DFT results

DFT (r2SCAN) predicts that CdSiF6 (R-3) (+2% biaxial strain parallel to (10-10)) has a cell volume per atom of 13 Å³ per atom.
GW (G0W0 from PBEsol) predicts that Hf2H4Se3S (Cm) has a calculated VBM–CBM gap of 1.7 eV.
HSE06+D3(BJ) gives WSeTe (C2/m) a cell volume per atom of 22 Å³ per atom.
HSE12+SOC predicts that Ni2GeSi (Pmc21) has a calculated VBM–CBM gap of 0.0 eV.
DFT (LDA) predicts that the zirconium platinum nickel germanide Zr2PtNiGe2 (P-4m2) has an electron band mass of 0.75 m0.
PET-OMat-S (machine-learned potential) predicts that AuGeAs2 (C2/m) (+1.5% biaxial strain parallel to (010)) (remark: without LO-TO splitting) has a highest optical phonon frequency at Γ of 234 cm⁻¹.
DFT (r2SCAN) predicts that half-Heusler HfPtGe (F-43m) (uniaxially strained by +3.6% along [001]) has a cell volume per atom of 19 Å³ per atom.
v2-sregTM gives W2CrFe (Fm-3m) (on the lattice of Ta2CrFe) a density of electronic states g(E) within roughly 0.2 eV on either side of the Fermi level of 0.528 states/eV per atom, a spin polarization P close to the Fermi level of 23.29 % and a largest local spin magnetic moment μ_spin of 1.855 μ_B.
DFT-PBEsol predicts that the barium strontium calcium sulfide Ba3SrCa2S6 (Cm) has a lowest Γ-point phonon frequency excluding acoustic modes (imaginary reported as negative) of 67.31 cm⁻¹, an ε_∞ (isotropic average) of 5.127 and a polarization-averaged long-wavelength refractive index of 2.264.
r2SCAN-L predicts that Hf2SnS4Se2 (Cm) (remark: doubtful) has an electron band mass of 0.71 m0.
hybrid DFT (HSE06) gives Ta3NbCr8 intermetallic (P-4m2) an E_form of 0.6 eV per atom.
DFT (r2SCAN) predicts that Cs4IF3 (Pm-3m) has a reciprocal of the direction-averaged inverse hole effective mass of 0.793 m0.